formula, space group, system, theory, result
Cu2As, P4/nmm, "(001) slab, 17.8 Å thick film", PBEsol+D3(BJ), WF 4.8 eV
MoP4, C2/c, "(001) slab, 8.1 Å thick film", DFT-PBEsol, WF 4.8 eV
MgCd2SeTe2, P3m1, "(11-20) slab, 4.5 Å thick film", DFT-PBE, ionization energy 5.7 eV
W2MoS3Se3, Cm, -, rev-vdW-DF2, volume 20 Å³ per atom